Simulation summary

a-In-Zn-O (cation ratio In:Zn = 2:1), In atom (bonded to 6 O at 2.09 to 2.36 Å), defect-free, quenched sample 8 / LAK on r2SCAN geometries (remark: such values missed their lab check, which had only other elements; a learned potential made the glass) / ¹¹⁵In NQCC (C_Q) -123 MHz
a-In-Zn-O (cation ratio In:Zn = 1:1), In atom (bonded to 5 O and 1 H; to 6 O without the defect; 2.25 Å from the defect) at an O vacancy with one H 3.4 Å away (charge -1; as H on metal; the missing O was bonded to 3 In and 1 Zn; the metals nearest to the vacant site are Zn at 1.6 Å, In at 1.9 Å, In at 1.9 Å, In at 2.8 Å and In at 3.4 Å) / LAK on r2SCAN geometries (remark: such values missed their lab check, which had only other elements; a learned potential made the glass; it may ionize in a larger cell; metals trap two of the electrons, and in HSE06 such forms are almost never as stable as charge +1) / ¹¹⁵In NQCC (C_Q) -170 MHz
amorphous In-Ga-Zn oxide (In:Ga:Zn = 3:2:1), In atom (bonded to 6 O; 3.42 Å from the defect) at an O vacancy holding two H (charge 0; as two H on metals; the missing O was bonded to 2 In and 2 Ga; nearest metals Ga at 1.6 Å, Ga at 1.9 Å, In at 2.9 Å, In at 3.4 Å and In at 3.5 Å) / HSE06 on r2SCAN geometries (remark: such values missed their lab check, which had only other elements; a learned potential made the glass; includes a lasting rearrangement of the glass) / ¹¹⁵In NQCC (C_Q) -167 MHz
a-In-Zn-O (cation ratio In:Zn = 5:1), In atom (bonded to 5 O; to 6 O without the defect; 2.71 Å from the defect) at interstitial H (charge -1; as H on metal; nearest metals In at 1.7 Å, In at 1.8 Å, In at 2.7 Å, Zn at 3.4 Å and Zn at 3.6 Å) / r2SCAN (remark: such values missed their lab check, which had only other elements; a learned potential made the glass; usually not the lowest form at this charge) / ¹¹⁵In NQCC (C_Q) 133 MHz / quadrupolar asymmetry parameter η_Q 0.89
a-In-Ga-O (cation ratio In:Ga = 3:1), In atom (bonded to 5 O; 3.85 Å from the defect) at an O vacancy with one H 2.3 Å away (charge -1; as H on metal; the missing O was bonded to 4 In; the metals nearest to the vacant site are Ga at 1.6 Å, In at 2.2 Å, In at 2.3 Å, In at 2.6 Å and In at 3.7 Å) / LAK on r2SCAN geometries (remark: such values missed their lab check, which had only other elements; a learned potential made the glass; it may ionize in a larger cell; metals trap two of the electrons, and in HSE06 such forms are almost never as stable as charge +1; the sign means little, as η is near 1) / ¹¹⁵In NQCC (C_Q) -230 MHz
a-In-Ga-O (cation ratio In:Ga = 1:1), In atom (bonded to 5 O; 3.38 Å from the defect) at an O vacancy holding one H (charge -1; as H on metal; the missing O was bonded to 2 In and 2 Ga; nearest metals Ga at 2.3 Å, In at 2.3 Å, Ga at 2.5 Å, In at 2.7 Å and Ga at 2.8 Å) / HSE06 on r2SCAN geometries (remark: such values missed their lab check, which had only other elements; a learned potential made the glass; it may ionize in a larger cell; metals trap two of the electrons, and in HSE06 such forms are almost never as stable as charge +1) / ¹¹⁵In NQCC (C_Q) 124 MHz
In2O3 in the amorphous phase, In atom (with a share of the trapped electrons; neighbours O at 2.12, 2.14, 2.22 and 2.25 Å; nearest metal In at 3.16 Å; 2.46 Å from the defect) at interstitial H (charge -1; as a hydroxyl; nearest metals In at 2.5 Å, In at 2.7 Å, In at 2.8 Å, In at 2.9 Å and In at 2.9 Å) / r2SCAN (remark: such values missed their lab check, which had only other elements; a learned potential made the glass; it may ionize in a larger cell; metals trap two of the electrons, and in HSE06 such forms are almost never as stable as charge +1; includes a lasting rearrangement of the glass) / ¹¹⁵In NQCC (C_Q) -134 MHz / quadrupolar asymmetry parameter η_Q 0.71
a-In-Ga-O (cation ratio In:Ga = 2:1), In atom (with a share of the trapped electrons; neighbours O at 2.18, 2.22, 2.37, 2.38 and 2.52 Å; nearest metal Ga at 2.72 Å; 3.42 Å from the defect) at an O vacancy holding one H (charge -1; as H on metal; the missing O was bonded to 2 In and 1 Ga; nearest metals Ga at 1.9 Å, In at 2.1 Å, In at 2.3 Å, In at 3.2 Å and Ga at 3.3 Å) / r2SCAN (remark: such values missed their lab check, which had only other elements; a learned potential made the glass; metals trap two of the electrons, and in HSE06 such forms are almost never as stable as charge +1) / ¹¹⁵In NQCC (C_Q) -281 MHz / quadrupolar asymmetry parameter η_Q 0.63
InGaZnO4 in the amorphous phase, In atom (bonded to 5 O; 3.48 Å from the defect) at interstitial H (charge -1; as a hydroxyl; nearest metals Ga at 2.6 Å, Ga at 2.7 Å, In at 2.9 Å, Ga at 3.0 Å and Ga at 3.4 Å) / r2SCAN (remark: such values missed their lab check, which had only other elements; a learned potential made the glass; metals trap two of the electrons, and in HSE06 such forms are almost never as stable as charge +1; includes a lasting rearrangement of the glass) / ¹¹⁵In NQCC (C_Q) -144 MHz / quadrupolar asymmetry parameter η_Q 0.53
In-Ga-Zn oxide (amorphous, 1:2:1 metal atomic ratio), In atom (bonded to 6 O; to 7 O without the defect; 2.39 Å from the defect) at an O vacancy (charge +2; the missing O was bonded to 1 In and 2 Ga; nearest metals In at 2.4 Å, Ga at 2.4 Å, Zn at 2.7 Å, Zn at 2.8 Å and Zn at 3.0 Å) / HSE06 on r2SCAN geometries (remark: such values missed their lab check, which had only other elements; a learned potential made the glass) / ¹¹⁵In NQCC (C_Q) -198 MHz